Computed values

crystal	space group	system	functional	total magnetic moment per atom [μB/atom]
MgNdNi2P2	P-3m1	-	HSE06	0.55
Cl4MnSr	P2/m	UUD spin structure	WC	0.28
CuCr4AlSe8	F-43m	-2% uniaxial strain along [110]	LDA	0.86
BaMn2PSb	I4mm	spins ferromagnetic	r2SCAN	0.88